Simulation summary

gas-phase insertion pathway from MoF6 + SiCl2 to Mo(SiCl2F)F5 by ωB97X-D3(BJ) => activation entropy at 298 K and 1 bar relative to the separated reactants on the singlet surface -145.9 J/(mol K), ZPVE term in the enthalpy barrier for the singlet channel with respect to infinitely separated reactants 3.1 kJ/mol
the aqueous reaction H2O2 + GeH2(GeH3)2 → H2O + GeH(OH)(GeH3)2, undissociated molecules at 1 mol/L in pure water, no explicit solvent by DLPNO-CCSD(T)/CBS//B3LYP-D4 plus ωB97M-V/SMD solvation (remark: checked against only a few measurements) => reaction Gibbs energy ΔrG at 25 °C -360.8 kJ/mol
In-terminated InAs(001) capped with HfO2, In atom (bonded to 2 O at 2.02 to 2.17 Å and 2 As at 2.65 to 2.69 Å; 0.5 Å into the InAs from the interface) in a stack by PBEsol ΔSCF on HSE06 geometries (remark: atoms' shifts narrowly missed their lab check; one small model of the interface) => core-level shift (CLS) of In 3d from its mean binding energy at interior sites of the InAs 0.03 eV, initial-state (IS) term of the In 3d core-level shift (CLS) with the mean line inside the InAs set to zero -0.29 eV, In 3d binding-energy shift due to final-state effects (reference: average line inside the InAs) 0.32 eV
monoclinic Al7BN8 (space group Cm, no. 8), substitutional Zr on the B site, an ordered alloy by HSE06 hybrid DFT => shortest Zr–N separation, defect charge -2 2.08 Å, zirconium displacement from the lattice site in the -2 charge state 0.32 Å
gaseous Mn(allyl)⁺, sextet, cation of: (allyl)manganese by ωB97X-D3(BJ) => distance from the Mn centre to the nearest ligand C atom 2.029 Å, center-to-ligand d_max(Mn–C) 2.483 Å
cubic Mo (space group Im-3m, no. 229), complex of two aluminum atoms replacing two molybdenum atoms, 108-site supercell by PBEsol on rescaled r²SCAN geometries (remark: the same calculation in r2SCAN missed its lab check on indium's pairs in Cu and Ag; may not be converged with the k-mesh) => binding energy of the lowest-energy configuration found (positive = attractive) 0.031 eV
CuAu-I ordered InGaAs2 (space group P-4m2), W on Ga's site, an ordered alloy, in its lowest form at each charge by DD-r²SCAN (remark: not checked against measurements) => charge-state +1 relaxation volume, Fermi level pinned to the valence band edge 4.9 Å^3, relaxation volume of the defect with charge +1, electron chemical potential at the CBM 20.8 Å^3, strain derivative of the defect formation energy, dE_f/dε, for biaxial tension in the (001) plane, q = +1, EF at the VBM -61 meV/%, slope of defect formation energy vs. tensile strain, uniaxial stress loading along tetragonal [100], charge +1, Fermi level at VBM -30 meV/%
gas-phase abstraction Ru(EtCp)2 + H → Ru(cyclo[C(CHCH3)CHCHCHCH])(EtCp) + H2 by PBE0-D3(BJ)//ωB97X-D3(BJ) (remark: the same calculation in ωB97M-V missed its lab check on transition metals' reaction enthalpies) => enthalpy of reaction at 298 K -54.7 kJ/mol
Hacac adsorbed on Rh(211), Hacac: acetylacetone (enol) by rev-vdW-DF2 (remark: this method missed its lab check on binding energies) => G_ads (harmonic), 10 Pa, 200 °C -0.59 eV, G_ads (harmonic), 10 Pa, 300 °C -0.30 eV, G_ads (harmonic), 10 Pa, 400 °C -0.01 eV
a free-standing (101) film of 8 cation layers cut from polar orthorhombic (Pca21) ZrO2, polar axis c, at -1.5% biaxial strain, bare, faces named by its polarization as cut by LDA on r²SCAN+rVV10 geometries (remark: not checked against measurements) => E_bulk(parent crystal, same strain) − E_bulk(monoclinic P21/c, unstrained) 35.7 meV per cation
EuGe2-type SrGe2 by r²SCAN + Boltzmann transport with electron-phonon scattering (remark: this method missed its lab check) => phonon-limited electrical resistivity along a at 295 K 44.1 micro-ohm cm, electrical resistivity due to phonon scattering at 295 K, current along c 121 micro-ohm cm, electron-phonon resistivity ρe-ph at 295 K (inverse of the orientationally averaged conductivity) 55.9 micro-ohm cm, EMFP at 295 K (ρλ product / phonon-limited resistivity) 19.6 nm
amorphous InGaZnO4 cooled from the melt at 270 K/ps, O atom (bonded to 1 In, 1 Ga and 2 Zn; 3.03 Å from the defect) at an O vacancy holding one H (charge -1; as H on metal; the missing O was bonded to 2 In and 2 Ga; nearest metals Ga at 2.1 Å, In at 2.4 Å, Ga at 2.4 Å, In at 2.8 Å and In at 3.2 Å) by r2SCAN meta-GGA (remark: such values missed their lab check; a learned potential made the glass; it may ionize in a larger cell; metals trap two of the electrons, and in HSE06 such forms are almost never as stable as charge +1; includes a lasting rearrangement of the glass) => ¹⁷O quadrupole coupling C_Q (eQV_zz/h) 1.67 MHz, asymmetry parameter of the nuclear quadrupole interaction 0.75
bare Ru(0001) slab, reaction triazole → C2H2N3* + H* (by C-H scission; triazole = 1,2,4-triazole), 1.01 nm² cell, gas at 10 Pa by transition-state theory on r²SCAN+rVV10 (remark: this method missed its lab check on sticking probabilities; assumes that the H is carried off) => log10 of the net rate per site in s⁻¹ at 150 °C, for this reaction in the absence of competing ones 4.5, log10 of the net rate per site in s⁻¹ at 250 °C, for this reaction in the absence of competing ones 4.4, log10 of the net rate per site in s⁻¹ at 350 °C, for this reaction in the absence of competing ones 4.4, log10 of the net rate per site in s⁻¹ at 450 °C, for this reaction in the absence of competing ones 4.4
bare Ru(0001) versus amorphous HfO2 with 6.7 OH per nm², initial uptake of tetrakis(dimethylamido)hafnium after the inhibitor chlorotrimethylsilane (100 Pa; a layer with a one-molecule gap in each cell wherever it stays), precursor at 10 Pa by transition-state theory on optB88-vdW//r²SCAN+rVV10 (no better than guessing on published processes) (remark: r2SCAN+rVV10 missed its lab check on sticking probabilities; first steps on ideal surfaces, not a film's selectivity; one patch of a glass that a learned potential made; this approach missed its lab check on selectivity; uptake on HfO2 is rough; uptake on Ru(0001) may be too high) => log10 uptake rate on Ru(0001) minus log10 uptake rate on HfO2 at 150 °C 0.0, log10 uptake rate on Ru(0001) minus log10 uptake rate on HfO2 at 250 °C 0.1
Ni(tmeda)Cl adsorbed on Ni-terminated δ-Ni2Si(100) (axes b < a < c), tmeda: tetramethylethylenediamine by rev-vdW-DF2 (remark: this method missed its lab check; some starts fell apart, so it may be short-lived) => formation energy with Ni(s), CH4(g), NH3(g), HCl(g) and H2(g) as reference species 2.42 eV
amorphous indium gallium zinc oxide with an atomic ratio of In:Ga:Zn = 3:1:1, Ga atom (bonded to 4 O; 3.50 Å from the defect) at an O vacancy holding one H (charge +1; as H on metal; the missing O was bonded to 3 In and 1 Ga; nearest metals Ga at 2.0 Å, In at 2.3 Å, In at 2.4 Å, In at 2.5 Å and In at 2.9 Å) by r2SCAN meta-GGA (remark: not checked against measurements; a learned potential made the glass; without the cell's charged background, about 0.2 eV higher per unit of positive charge; with the core hole its sign may differ) => initial-state ΔBE(Ga 1s) vs. the Ga mean in the defect-free film 0.66 eV, initial-state gallium 1s core-electron binding energy minus that of the same atom without the defect 0.14 eV
GaN, Ti interstitial, in its lowest form at each charge by HSE06 hybrid DFT (remark: not checked against measurements) => formation enthalpy change ΔHf of the defect (q = +2, EF = E_VBM) at -1.5% hydrostatic volumetric strain 267 meV, formation enthalpy change ΔHf of the defect (q = +2, EF = E_VBM) at +1.5% hydrostatic volumetric strain -258 meV, strain-induced shift in formation energy under -2% in-plane biaxial strain on (001), q = +2, EF = E_VBM 810 meV, strain-induced shift in formation energy under +2% in-plane biaxial strain on (001), q = +2, EF = E_VBM -485 meV, change in defect formation energy at -1% strain under uniaxial stress along [100] for charge state +2, most favorable orientation, Fermi level at the VBM 207 meV, change in defect formation energy at +1% strain under uniaxial stress along [100] for charge state +2, most favorable orientation, Fermi level at the VBM -61 meV
β-Si3N4(0001) with NH2 and NH coverages of 6.0 and 6.0 nm⁻², band of the bend of NH bonded to two Si (the highest in wavenumber of 3 such; one mode per cell) at the reacting site after the step Mo(CO)6 → Mo(CO)5* + CO, 1.5 nm² cell by DFT (PBEsol) (remark: such values missed their lab check in r2SCAN+rVV10; the product may have lower forms) => harmonic vibrational wavenumber ν̃ 1139 cm⁻¹
WSi2 (space group I4/mmm), C11b structure, in shear on (013) along [100], other stresses relaxed by r2SCAN meta-GGA => strain energy at 19% shear strain 288.8 meV/atom, strain energy at 21% shear strain 337.3 meV/atom, strain energy at 24.5% shear strain 410.1 meV/atom
cubic Sc2O3 (space group Ia-3), N on O's site next to a vacancy of O, charge -1 by r2SCAN meta-GGA (remark: such values missed their lab check) => defect-induced change in the 1s binding energy of one oxygen atom 2.7 Å from the center of the defect (initial-state model, relative to the perfect crystal) -0.31 eV, defect-induced change in the 1s binding energy of one oxygen atom 2.8 Å from the center of the defect (initial-state model, relative to the perfect crystal) -0.24 eV, defect-induced change in the 1s binding energy of one oxygen atom 2.9 Å from the center of the defect (initial-state model, relative to the perfect crystal) -0.33 eV, defect-induced change in the 1s binding energy of one oxygen atom 3.0 Å from the center of the defect (initial-state model, relative to the perfect crystal) -0.31 eV, defect-induced change in the 1s binding energy of one oxygen atom 3.1 Å from the center of the defect (initial-state model, relative to the perfect crystal) -0.23 eV, defect-induced change in the 1s binding energy of one oxygen atom 3.3 Å from the center of the defect (initial-state model, relative to the perfect crystal) -0.23 eV
3C-SiC (space group F-43m, no. 216), substitutional Pt on the Si site, charge +2, no free-carrier scattering, 1e20 defects/cm³ by PBEsol (partly with r²SCAN force constants) + T-matrix and Boltzmann transport (remark: the same calculation in r2SCAN missed its lab check on dopants that give free carriers; the defect's scattering is probably a little low; from a small supercell, whose images affect the defect strongly) => mean inverse phonon lifetime at 2 THz from defect-induced force-constant changes alone 0.082 ns⁻¹, mean inverse phonon lifetime at 3 THz from defect-induced force-constant changes alone 0.46 ns⁻¹, mean inverse phonon lifetime at 4 THz from defect-induced force-constant changes alone 1.6 ns⁻¹, mean inverse phonon lifetime at 6 THz from defect-induced force-constant changes alone 15 ns⁻¹, mean inverse phonon lifetime at 8 THz from defect-induced force-constant changes alone 120 ns⁻¹, mean inverse phonon lifetime at 12 THz from defect-induced force-constant changes alone 61 ns⁻¹
WN (space group Pm-3m), interstitial F, F takes a site of N and pushes that atom out, under 1 bar of F2, if no compound forms by RPBE on rescaled r²SCAN geometries (remark: not checked against measurements; the lowest interstitial has a host atom off its site, which may take a high barrier to reach; in the undisturbed crystal it would dissolve less, bind to vacancies much more strongly and perhaps move faster; beyond the dilute limit, so only a formal value) => log10 of the equilibrium concentration of dissolved F in atoms per host atom at 100 °C 0.2, log10 of the equilibrium concentration of dissolved F in atoms per host atom at 400 °C -1.7
aqueous reaction of water with the ZrO2 model cluster ZrF3-OZr(OH)3 that breaks the Zr–O bond, 3 further explicit waters, in pure water, hydrolysis by ωB97M-V/C-PCM//B3LYP-D4 (remark: this method missed its lab check; the metal has fewer neighbors than in many solids, so may react far more easily than its film; the metal may hold too few waters; ωB97M-V's barriers on metals are below measured ones; forms with a further bridge, which can be much lower, were left out) => maximum Gibbs energy rise from the reactants or any minimum to a later transition state at 25 °C 51.0 kJ/mol, log10 of the Eyring rate constant per bond (s⁻¹) in pure water at 25 °C 3.9
manganese-doped Hf0.5Zr0.5O2, monoclinic P21/c polymorph, 9.38% cation-site substitution, 4.69% of O sites vacant as compensation, stress-free, one quasi-random Zr15Hf14Mn3O61 cell by DFT-LDA (remark: not checked against measurements) => pseudocubic short-axis length 5.088 Å, intermediate pseudocubic lattice constant 5.108 Å, largest pseudocubic lattice parameter 5.245 Å
aqueous cleavage of the Si-O bond of SiF2-O in the ring SiF2O(SiH2O)4 (a cluster model of SiO2) by HF2⁻, 3 further explicit waters, etchant at 1 mol/L, associative path by ωB97M-V/SMD//B3LYP-D4 (remark: this method missed its lab check) => Eel(INT3, adduct) − Eel(separated reactants) -102.3 kJ/mol, electronic energy of TS4 (Si–O bond cleavage) relative to the separated reactants -81.4 kJ/mol, electronic energy ΔE of the product complex referenced to the free reactants -93.1 kJ/mol
gaseous SnH(vinyl), name: hydrido(vinyl)tin by ωB97M-V//ωB97X-D3(BJ) => Sn 5p character of the excess-electron orbital in the relaxed anion 91 %, C 2p character of the excess-electron orbital in the relaxed anion 9 %, root-mean-square (RMS) radius of the orbital occupied by the extra electron in the geometry-optimized anion 2.3 Å
gaseous tris(diethylamido)aluminium (Al(NEt2)3), Al atom (bonded to 3 N), isolated molecule by RPBE ΔSCF on r²SCAN+rVV10 geometries (remark: its lab check passed, but lacked some of these elements; its calibration, in a metal, may not carry over) => aluminum 2p3/2 ionisation energy referred to the vacuum level and calibrated against one measured line 78.40 eV
bare (-111)-oriented monoclinic HfO2 surface, recoil ejection of O from the surface, kick along the outward normal to the O atom, which has 2 O-Hf bonds to the surface and is outermost, 1.31 nm² cell at 0 K by r²SCAN+rVV10 on r²SCAN geometries (remark: not checked against measurements) => frozen-geometry removal energy E_rem of neutral O 9.91 eV
the reaction BHCl2* → BHCl* + Cl* on Ni(111) by RPBE//rev-vdW-DF2 => Ea from the adsorbed reactant 0.15 eV, ETS − E(gas-phase reactant) -0.30 eV
a-SiO2 (4.1 OH/nm²), reaction O-H* + RuCpEt(CO)2 → O-RuEt(CO)2* + CpH (RuCpEt(CO)2 = dicarbonyl(cyclopentadienyl)(ethyl)ruthenium) at a full inhibitor layer of (dimethylamino)trimethylsilane (bound by SiMe3(NMe2) + H* → SiC3H9* + C2H7N; 2.8 per nm²), 1.45 nm² cell, gas at 10 Pa by transition-state theory on ωB97M-V//r²SCAN+rVV10 (remark: not checked against measurements; a higher saddle may lie on the way; an unconfirmed saddle; one patch of a glass that a learned potential made; the slab has a lower form; with estimated vibrations) => Arrhenius activation energy of the reaction from the adsorbed state at 250 °C 3.05 eV, log10 of the forward rate constant from the adsorbed state (s⁻¹) at 250 °C -17.5, log10(k_rev/s⁻¹) at 250 °C 7.4, decadic logarithm of the reaction probability per incident molecule at 250 °C -29.7
amorphous GaZnO_x (Ga/Zn = 5/1), Ga atom (bonded to 5 O at 1.86 to 2.10 Å), defect-free, quenched sample 2 by HSE06 on r²SCAN geometries (remark: such values missed their lab check; a learned potential made the glass) => ⁷¹Ga quadrupolar coupling constant C_Q -16.6 MHz
orthorhombic Ca3Ga5 (space group Cmcm, no. 63), r2SCAN structure, axes a < b < c by LAK => G/A (ballistic) across (111) 0.308 ×10¹⁵ S/m²